DFT results

1. RuOsSi2 in P4/mmm: PET-OMAD-S (machine-learned potential) transverse acoustic velocity vT in polycrystalline form 3.252 km s⁻¹, Debye temperature derived from elastic moduli 466.1 K
2. ZnInGaSe4 in I-4: DFT (PBEsol) transverse acoustic velocity vT in polycrystalline form 2.008 km s⁻¹, Debye temperature derived from elastic moduli 227.8 K
3. Zn4SeO3 in P-43m: PET-OMAD-S (machine-learned potential) transverse acoustic velocity vT in polycrystalline form 2.183 km s⁻¹, Debye temperature derived from elastic moduli 305.2 K
4. Na4I3Br in Pm-3m: DFT-LDA transverse acoustic velocity vT in polycrystalline form 1.696 km s⁻¹, Debye temperature derived from elastic moduli 182.8 K
5. Mo3Ti in Cmmm: DFT (PBEsol) transverse acoustic velocity vT in polycrystalline form 3.256 km s⁻¹, Debye temperature derived from elastic moduli 436.3 K
6. B2NP in P-4m2, uniaxial strain ε = -1% along [001]: DFT (PBEsol) transverse acoustic velocity vT in polycrystalline form 8.183 km s⁻¹, Debye temperature derived from elastic moduli 1308 K
7. AlIn2P2As in P3m1: DFT (PBEsol) transverse acoustic velocity vT in polycrystalline form 2.774 km s⁻¹, Debye temperature derived from elastic moduli 317.2 K
8. Nb4FeRu3Sb4 in P-43m: DFT (PBEsol) transverse acoustic velocity vT in polycrystalline form 2.863 km s⁻¹, Debye temperature derived from elastic moduli 360.3 K
9. CuAu-ordered InGaSb2 in P-4m2: DFT (PBEsol) transverse acoustic velocity vT in polycrystalline form 2.074 km s⁻¹, Debye temperature derived from elastic moduli 217.7 K
10. AlB2P2As in I-4m2: DFT (PBEsol) transverse acoustic velocity vT in polycrystalline form 5.072 km s⁻¹, Debye temperature derived from elastic moduli 677.0 K
11. Mg2SeS in P4/mmm: PET-OMAD-S (machine-learned potential) transverse acoustic velocity vT in polycrystalline form 3.650 km s⁻¹, Debye temperature derived from elastic moduli 452.2 K
12. AlBaGeH in P3m1, uniaxial strain ε = +0.8% along [0001]: DFT (PBEsol) transverse acoustic velocity vT in polycrystalline form 2.880 km s⁻¹, Debye temperature derived from elastic moduli 343.7 K
13. zincblende GaSb in F-43m, (001) biaxial strain, ε = -1%: DFT (PBEsol) transverse acoustic velocity vT in polycrystalline form 2.355 km s⁻¹, Debye temperature derived from elastic moduli 256.2 K; vs measured: unstrained GaSb (F-43m): transverse speed of sound = 2.52 km/s, Debye temperature = 266 K
14. RbCs3Br4 in Pm-3m: PET-OMAD-S (machine-learned potential) transverse acoustic velocity vT in polycrystalline form 1.259 km s⁻¹, Debye temperature derived from elastic moduli 117.6 K
15. SiSn in R-3m: DFT (PBEsol) transverse acoustic velocity vT in polycrystalline form 2.099 km s⁻¹, Debye temperature derived from elastic moduli 234.8 K
16. MgCdO2 in P4/mmm: DFT (PBEsol) transverse acoustic velocity vT in polycrystalline form 3.415 km s⁻¹, Debye temperature derived from elastic moduli 501.6 K